Calculated properties

When Rb₂LiIrBr₆ in P3̄m1 ((112̄0) biaxial strain, ε = +1.2%) is calculated with DFT-HSE06, the calculated band-gap energy is 3.17 eV.
When AsOBr in P4/nmm is calculated with r²SCAN+D3(BJ), the formation energy per atom is -0.79 eV/atom.
When RbLi₂BiBr₃Cl₃ in P1 ((100) biaxial strain, ε = +1%) is calculated with DFT-PBEsol, the volume is 31.8 A^3/atom.
When SnSi₄O₉ in C2 is calculated with mTASK (remark: doubtful), the electron band mass is 1.60 m_0.
When tin disulfide in Pna2₁ is calculated with PET-OMAD-S+D3(BJ) (machine-learned potential) (remark: doubtful: it relaxed to a cell whose proportions differ from the given one's by over 8%), the volume is 24.7 A^3/atom.
When ZrPbO4 in Cmmm is calculated with DFT (LDA), the electron band mass is 0.26 m_0.
We ran r²SCAN+D3(BJ) on BeGaAlSe₄ in I4̄ ((001) biaxial strain, ε = -1.6%) and found that its E_strain is 3.146 meV per atom and its average in-plane stress (σ_xx + σ_yy)/2 (tensile > 0) is -1.466 GPa.
When InAlN2 in P3m1 (+0.8% uniaxial strain along [1-100]) is calculated with DFT (LDA), the calculated band-gap energy is 0.93 eV. In the lab, Al0.5In0.5N (alloy, wurtzite, P63mc) shows an optical gap of 2.56 eV (film, sputtered on sapphire, degenerate n-type 10^20-10^21 cm-3, Burstein-Moss shifted).
When Be₂Pb₂BiSb₃ in C2 is calculated with rev-vdW-DF2 (remark: doubtful: it includes the strain energy of another functional's geometry), the formation energy per atom is 0.19 eV/atom.
When LiTlZrF₆ in P312 is calculated with DFT-r2SCAN, the lowest optical-branch frequency at the BZ center (negative for an imaginary mode) is 49.18 cm⁻¹.
When Cs₂PbCl₂At₂ in I4/mmm (uniaxially strained by +1% along [110]) is calculated with DFT-r2SCAN, the lowest optical-branch frequency at the BZ center (negative for an imaginary mode) is 21.31 cm⁻¹, the average electronic part of the relative permittivity is 3.656 and the orientationally averaged refractive index in the long-wavelength limit is 1.912.
When YO₂ in C2/m (fixed LuO₂ cell) is calculated with MS2, the calculated smallest valence-to-conduction band gap at the same k-point is 4.622 eV.
When Cu2In in Cmcm (at 8 GPa) is calculated with WC, the volume is 14.0 A^3/atom.
We ran DFT-r2SCAN on TaAlIr₃ in Cmcm and found that its density is 17.47 g/cc, its avg. NN distance r_NN is 2.639 Å, its a is 4.060 Å, its b-axis lattice constant is 18.12 Å, its cell length c is 4.055 Å and its average distance from the Ir site to the atoms in its nearest-neighbour shell is 2.870 Å.
We ran DFT-HSE06 on KBrCl₂ in R3̄m and found that its C44 is 5.64 GPa.
When SrCaSc₂Sb₂O₂ in Pmm2 is calculated with DFT-r2SCAN, the volume is 24.5 A^3/atom.
We ran WC on chalcopyrite-type zinc tin phosphide and found that its volume is 22.5 A^3/atom.
When ZrTiAu in I4mm is calculated with DFT-r2SCAN (remark: doubtful: the average over energy may be far from the value at the Fermi level itself, and can even change the other way), the density of states within about 0.2 eV of the Fermi energy is 0.501 states/eV per atom.
We ran DFT-HSE06 on ZrFeRhGa in F4̄3m ((001)-plane biaxial strain: +1.5%, cell clamped out of plane) (remark: doubtful) and found that its calculated band-gap energy is 0.78 eV.
When SnSi₂ in I4̄m2 ((001) biaxial strain, ε = -2%) is calculated with B3LYP, the calculated band-gap energy is 1.45 eV.
When Ta₄Nb₃ in P6/mmm ((0001) biaxial strain, ε = -1.2%) is calculated with DFT-r2SCAN, the lowest optical-branch frequency at the BZ center (negative for an imaginary mode) is 82.60 cm⁻¹.
When Cd2HgS3 in P63mc is calculated with DFT-HSE06, the formation energy per atom is -0.61 eV/atom.
We ran DFT-r2SCAN on Ba₂Nb₂O₇ in C2/m (uniaxially strained by -3% along [010]) and found that its a is 8.061 Å, its b-axis lattice constant is 10.19 Å, its cell length c is 5.505 Å, its density is 4.276 g/cc, its avg. NN distance r_NN is 1.991 Å and its min. O–1NN distance is 1.827 Å.
When CdHgZn₂S₄ in Amm2 is calculated with DFT-PBEsol (remark: without LO-TO splitting), the highest optical phonon frequency at Γ is 314 cm⁻¹.
When LiInS2 in P3m1 is calculated with PET-OMat-S (machine-learned potential), the modulus of rigidity (Hill average) is 16.94 GPa, the VRH Young's modulus is 45.22 GPa, the C11 is 83.85 GPa, the C12 is 41.28 GPa, the C13 is 22.20 GPa and the C33 is 75.97 GPa.
We ran DD-PBE0 on double perovskite Rb₂NaInF₆ and found that its calculated band-gap energy is 11.19 eV.
When Zr₂PdSi₂ in P4/mbm is calculated with PET-OMat-S (machine-learned potential), the formation energy per atom is -0.93 eV/atom.
When alpha-ThSi2-type lanthanum digermanide (uniaxially strained by +0.5% along [001]) is calculated with DFT-r2SCAN (remark: without LO-TO splitting), the highest optical phonon frequency at Γ is 201 cm⁻¹.
When Ruddlesden-Popper Sr₃Fe₂O₆ ([001], [110] shear strain component = +1.5%) is calculated with PET-OMat-S (machine-learned potential) (remark: not the ground state), the E_strain is 0.533 meV per atom and the stress in shear is 0.783 GPa.
We ran DFT-HSE06 on HfMoGe₂ in R3̄m and found that its calculated band-gap energy is 0.00 eV.
We ran SevenNet-l3i5 (machine-learned potential) on TaMoW₃ in I4mm (remark: without LO-TO splitting) and found that its highest optical phonon frequency at Γ is 185 cm⁻¹.
We ran DFT-r2SCAN on InGaAl₃P₅ in Imm2 ((001)-plane biaxial strain: +1%, cell clamped out of plane) and found that its static dielectric constant ε_0 is 10.6.